According to ωB97M(2) with measured sublimation enthalpies, the reaction Ru(PF3)5(g) + 15 CH3CH(CH3)OH(g) → Ru(s) + 15 CH3C(CH3)O(g) + 5 PH3(g) + 15 HF(g) (remark: the same calculation in ωB97M-V missed its lab check) has a ΔH(298 K) of reaction of 19.05 eV. According to CCSD(T) with measured sublimation enthalpies, the reaction MoOCl4(g) + 2 H2O(g) → Mo(s) + 3/2 O2(g) + 4 HCl(g) has a ΔH(298 K) of reaction of 6.74 eV. According to ωB97M-V with measured sublimation enthalpies and rev-vdW-DF2's formation energy of the solid, the reaction 2 Ru(dmbd)(CO)3(g) + 3 SiH2I2(g) → Ru2Si3(s) + 6 C2H2(g) + 6 CO(g) + 7 H2(g) + 3 I2(g) (dmbd: 2,3-dimethylbutadiene) (remark: this method missed its lab check) has a ΔH(298 K) of reaction of 17.53 eV. According to CCSD(T) with measured sublimation enthalpies and rev-vdW-DF2's formation energy of the solid, the reaction 2 TaCl5(g) + 13/2 [AlH(CH3)2]2(g) → Ta2Al(s) + 5 Al(CH3)3(g) + 4 Al(CH3)2Cl(g) + 3 Al(CH3)Cl2(g) + 13/2 H2(g) has a ΔH(298 K) of reaction of -1.41 eV. According to CCSD(T) with measured sublimation enthalpies, the reaction RhCl(CO)2(g) + Al(CH3)3(g) → Rh(s) + Al(CH3)2Cl(g) + 2 CO(g) + CH3(g) has a ΔH(298 K) of reaction of 0.03 eV. At the ωB97M-V with measured sublimation enthalpies and rev-vdW-DF2's formation energy of the solid level, the reaction Ta(CH3O)5(g) + 3 Al(CH3)3(g) → Al3Ta(s) + 3/2 CH3OH(g) + 7/2 CO(g) + 9 CH4(g) (remark: this method missed its lab check) shows a ΔH(298 K) of reaction of 1.00 eV. According to ωB97M-V with measured sublimation enthalpies, the reaction Ir(acac)3(g) + 24 N2O(g) → Ir(s) + 15 CO2(g) + 21/2 H2(g) + 24 N2(g) (acac: acetylacetonate) (remark: this method missed its lab check) has a ΔH(298 K) of reaction of -70.75 eV. At the CCSD(T) with measured sublimation enthalpies and rev-vdW-DF2's formation energy of the solid level, the reaction Ir(CH2CHCH2)(CO)3(g) + AlI3(g) + 1/2 H2(g) → IrAl(s) + CH3CHCH2(g) + 3 CO(g) + 3/2 I2(g) shows a ΔH(298 K) of reaction of 2.06 eV.